Computed values

ZnNi2Se4 (I41/amd), Ga substituting for Zn, 1 in 4
functional: r²SCAN+SOC
remark: doubtful: it includes the strain energy of another functional's geometry
energy of substitution: 0.03 eV

Cd2SnPbPAs3 (P1)
functional: DFT-PBEsol
mean atomic volume: 28.0 A^3/atom

HgP2 (P4_32_12, no. 96)
functional: DFT-HSE06
calculated E_gap: 1.83 eV

Na4InBr5 (I4/m, no. 87)
functional: DFT-HSE06
mean atomic volume: 29.4 A^3/atom

CaZn2AlSi (Imm2, no. 44), (100) surface, 12.0 Å film
functional: DFT-r2SCAN
near-Fermi-level density of states (DOS, window half-width ≈ 0.2 eV): 0.332 states/eV per atom

KTcCl3 (Cc, no. 9)
functional: DFT-r2SCAN
unit cell dimension a: 8.380 Å
length of lattice vector b: 14.02 Å
unit cell dimension c: 8.799 Å

Mg2CdZnTe4 (Cm, no. 8)
functional: DFT-r2SCAN
hole effective mass (harmonic mean over directions): 0.441 mₑ

YAgSe2 (P-42_1m, no. 113)
functional: DFT (LDA)
remark: doubtful: it includes the strain energy of another functional's geometry
ΔE_f: -1.21 eV per atom